First-principles data

Crystal & Symmetry & System & Theory & Remark & Result \\
\hline
tetragonal PbTiO$_{3}$ & P4mm & +2% biaxial strain in (001), no Poisson relaxation & PET-OMat-S (machine-learned potential) & doubtful: it relaxed to a cell whose proportions differ from the given one's by over 8% & strain energy E$_{s}$ 8.513 meV atom⁻¹; mean in-plane normal stress in the tension-positive convention 4.570 GPa \\
rhombohedral GeTe & - & (0001) in-plane biaxial strain of +1% & PBEsol & - & strain energy E$_{s}$ 1.490 meV atom⁻¹; mean in-plane normal stress in the tension-positive convention 1.002 GPa \\
Ge$_{2}$As$_{2}$STe$_{4}$ & R3m & (0001) in-plane biaxial strain of -1% & rev-vdW-DF2 & - & strain energy E$_{s}$ 1.616 meV atom⁻¹; mean in-plane normal stress in the tension-positive convention -0.955 GPa \\
In$_{2}$Au$_{2}$O$_{3}$S$_{3}$ & C2 & (100) in-plane biaxial strain of -1% & PBEsol & - & strain energy E$_{s}$ 0.941 meV atom⁻¹; mean in-plane normal stress in the tension-positive convention -0.747 GPa \\
MnBi & P6$_{3}$/mmc & (11$\bar{2}$0) in-plane biaxial strain of -1.5% & PET-OMat-S (machine-learned potential) & - & strain energy E$_{s}$ 3.173 meV atom⁻¹; mean in-plane normal stress in the tension-positive convention -1.569 GPa \\
ordered ScIn$_{0.5}$Ga$_{0.5}$O$_{3}$ & R3 & (0001) in-plane biaxial strain of +1.5% & r2SCAN & - & strain energy E$_{s}$ 5.780 meV atom⁻¹; mean in-plane normal stress in the tension-positive convention 5.465 GPa \\
Co$_{2}$Ni & Cm & +3% strain along [001], no Poisson relaxation & PET-OMat-S (machine-learned potential) & - & strain energy E$_{s}$ 8.562 meV atom⁻¹; σ$_{uniaxial}$ (tensile > 0) 8.289 GPa \\
ordered GaTe$_{0.5}$Se$_{0.5}$ & P$\bar{3}$m1 & -1.2% strain applied along the [0001] axis & PBE+D3(BJ) & - & strain energy E$_{s}$ 0.578 meV atom⁻¹; σ$_{uniaxial}$ (tensile > 0) -0.465 GPa \\